DFT results

Task: estimate the DFT-r2SCAN result for the (001) facet of La-Pd-Sn compound LaPdSn2 (Cmcm, No. 63) (LaPdSn2 termination above LaPdSn2).
Answer: shift of the outer La atoms toward the vacuum, relative to the slab midplane -0.22 Å, shift of the outer Pd atoms toward the vacuum, relative to the slab midplane -0.17 Å and shift of the outer Sn atoms toward the vacuum, relative to the slab midplane 0.14 Å

Q: What does r2SCAN with HSE06 band edges give for a S interstitial in cadmium zinc sulfide (CdZn2S3) (Cc, No. 9)?
A: The number of unpaired electrons in the +1 charge state is 1 and the number of unpaired electrons in the 0 charge state is 0.00.

Q: What does DFT-r2SCAN give for the (100) facet of zirconium molybdenum nitride (ZrMoN2) (Pnma, No. 62) (Zr termination above N, N and Mo)?
A: The vacuum work function is 3.59 eV.

Task: estimate the DFT-HSE06 result for a Ge-site vacancy in BeZnGe2N4 (I-4, No. 82) (Wyckoff 2d, x = 0, y = 0.5, z = 0.75) (remark: further charges may be stable).
Answer: (+4/+2) defect level above the top of the valence band 0.39 eV, (+4/+2) defect level below the bottom of the conduction band 3.43 eV, (+2/+1) defect level above the top of the valence band 1.09 eV, (+2/+1) defect level below the bottom of the conduction band 2.73 eV, (+1/0) defect level above the top of the valence band 1.78 eV and (+1/0) defect level below the bottom of the conduction band 2.05 eV

Q: What does DFT-HSE06 give for a defect pair of La incorporated on the Ca sublattice and a F-site vacancy in cubic CaF2 (remark: La_Ca–v_F(+2) is lower with its parts further apart)?
A: The (+2/+1) defect level above the top of the valence band is 6.67 eV and the (+2/+1) defect level below the bottom of the conduction band is 2.78 eV.

Q: What does DFT-HSE06 give for a random alloy of Hf0.629Zr0.371S2 (P-3m1)?
A: The theoretical E_gap with SO coupling is 1.76 eV, the theoretical minimum direct band gap over the sampled k-points is 2.65 eV and the theoretical bowing parameter b of the energy gap is 0.11 eV.

Task: estimate the r2SCAN with HSE06 band edges result for a N-site vacancy in Hf2CN4 (P-3m1, No. 164) (2d position, fractional coordinates 1/3, 2/3, 0.61) (remark: further charges may be stable).
Answer: PL FWHM (300 K, electron capture, initial charge +2) 0.49 eV

Q: What does DFT-HSE06 give for interstitial Mo diffusion in diamond-cubic Si (neutral charge state) (remark: At the highest saddle the closed shell isn't the lowest electronic state; If the spin changes on the way, to 2 unpaired electrons, the barrier in r2SCAN could be as low as 2.26 eV; If the spin changes on the way, to 2 unpaired electrons, the barrier in HSE06 could be as low as 2.20 eV; If the spin changes on the way, to 4 unpaired electrons, the barrier in r2SCAN in the smaller cell could be as low as 2.32 eV)?
A: The migration barrier in all three dimensions is 2.62 eV.

Task: estimate the DFT-r2SCAN result for 6H-SiC(10-10) (P6_3mc, No. 186) (half a plane of SiC termination above SiC).
Answer: theoretical surface electronic gap 0.00 eV

Q: What does DFT-r2SCAN give for antiperovskite AlSc3C(111) (Sc3Al termination above C)?
A: The vacuum work function is 3.82 eV.

Task: estimate the DFT-r2SCAN result for wurtzite-derived ZnSiN2(110) (ZnN termination above Zn).
Answer: E − E_VBM of occupied surface states 1.51 eV, energy of the lowest unoccupied surface state below the CBM 0.68 eV and mean in-plane tensile surface stress -0.7 N/m

Q: What does DFT-r2SCAN give for Sc5SiSe5(20-1) (C2/m, No. 12) (Sc2Se3 termination above Sc3SiSe2 and, on the other side, Sc3SiSe2 termination above Sc2Se3)?
A: The mean specific surface energy is 0.62 J m-2 and the half the trace of the mean surface stress tensor (tensile positive) is 1.3 N/m.

Q: What does r2SCAN+rVV10 with HSE06 band edges give for a Se-site vacancy in gallium selenide (Ga2Se5) (C2/m, No. 12) (Wyckoff 4i, x = 0.41, y = 0, z = 0.12, growth conditions giving the defect its lowest formation energy) (remark: By its imaginary polar vibration the perfect crystal would distort at 0 K, and these numbers are for the undistorted form)?
A: The formation energy (E_F = E_g/2) is 0.94 eV.

Q: What does DFT-r2SCAN give for the (111) facet of Sc-Mg-Ag compound ScMg2Ag (F-43m, No. 216) (Sc termination above Ag)?
A: The vacuum work function is 2.88 eV.

Task: estimate the r2SCAN+rVV10 with HSE06 band edges result for a Mg-site vacancy in ordered Mg0.8Zn0.2Se (R3m, No. 160) (at (0, 0, 0.4), Wyckoff 3a).
Answer: (-1/-2) defect level above the top of the valence band 1.83 eV and (-1/-2) defect level below the bottom of the conduction band 1.21 eV

Task: estimate the DFT-r2SCAN result for ZnCu2GeTeS3(20-1) (Cm, No. 8) (Cu2TeS termination above Zn, from the bulk band edges).
Answer: conduction band minimum below the vacuum level 4.75 eV

Q: What does r2SCAN with HSE06 band edges give for N on Si's site in BaSi2O2N2 (Pbcn) (in the growth that favours it most)?
A: The ΔE_f(q = +1) with the Fermi energy at the VBM is 7.07 eV, the ΔE_f(q = 0) with the Fermi energy at the VBM is 10.02 eV, the ΔE_f(q = -1) with the Fermi energy at the VBM is 11.95 eV, the ΔE_f(q = -2) with the Fermi energy at the VBM is 15.29 eV and the ΔE_f(q = -3) with the Fermi energy at the VBM is 19.70 eV.

Q: What does DFT-r2SCAN give for a small hole polaron in wadeite (ZrK2Si3O9)?
A: The self-trapping energy is 0.95 eV, the height of the level above the top of the valence band is 2.51 eV, the distortion energy E_dist is 1.56 eV and the migration barrier is 0.43 eV.

Q: What does DFT-HSE06 give for B on Si's site next to Si on Hf's site in HfSiO4 (I41/amd) (remark: the host may rearrange around B_Si–Si_Hf(+2))?
A: The metastable (+2/+1) defect level above the top of the valence band is 0.51 eV and the metastable (+2/+1) defect level below the bottom of the conduction band is 6.73 eV.

Task: estimate the DFT-r2SCAN result for a neutral Zr-site vacancy in FeB-type ZrSi (Zr-rich conditions).
Answer: ΔE_f without atomic relaxation 4.22 eV and change in net magnetic moment 0.0 Bohr magnetons

Task: estimate the r2SCAN with HSE06 band edges result for B at an interstitial site in alpha-Si3N4 (P31c, No. 159) (remark: further charges may be stable).
Answer: number of unpaired electrons in the +3 charge state 0.00, number of unpaired electrons in the +2 charge state 1, number of unpaired electrons in the +1 charge state 0.00, number of unpaired electrons in the 0 charge state 1, number of unpaired electrons in the -1 charge state 0.00 and number of unpaired electrons in the -2 charge state 1

Task: estimate the DFT-r2SCAN result for dilute B incorporated on the O sublattice in rutile IrO2 (remark: with a chemical potential of -1.42 eV for the replaced atom).
Answer: E_sol relative to the pure solute element 2.01 eV

Q: What does DFT-HSE06 give for a defect pair of B incorporated on the Si sublattice and C incorporated on the N sublattice in sinoite (Si2N2O) (remark: B_Si–C_N can rearrange into a lower defect)?
A: The metastable (+1/0) defect level above the top of the valence band is 1.00 eV and the metastable (+1/0) defect level below the bottom of the conduction band is 5.61 eV.

Q: What does r2SCAN+rVV10 with HSE06 band edges give for Se incorporated on the As sublattice in strontium arsenide (SrAs) (P-62m, No. 189) (Wyckoff site 4h, x = 1/3, y = 2/3, z = 0.21) (remark: further charges may be stable)?
A: The (0/-1) defect level above the top of the valence band is 0.23 eV and the (0/-1) defect level below the bottom of the conduction band is 0.43 eV.